Compound & Case & Method & Remark & Onset of the O K-edge absorption (where the cross-section reaches 0.25 Mb) [eV] & Centroid of the O K-edge absorption (over 528 to 548 eV) [eV] & Peak energy of the O K-edge absorption (1st of 2 peaks) [eV] & Peak energy of the O K-edge absorption (2nd of 2 peaks) [eV] \\
\hline
amorphous-phase InGaZnO₄ & O atom (of a hydroxyl; neighbours Zn at 1.94 Å (which has 4 O), In at 2.15 Å (5 O), In at 2.30 Å (5 O); H at 1.016 Å; 1.02 Å from the defect) at interstitial H (charge +1; as a hydroxyl; nearest metals In at 2.5 Å, Ga at 2.5 Å, Zn at 2.5 Å, In at 2.5 Å and In at 3.0 Å), 1 eV broadening, energy scale calibrated to ZnO's measured peak & r2SCAN with a full core hole & such values missed their lab check; a learned potential made the glass & 533.44 & 539.69 & 536.7 & 540.0 \\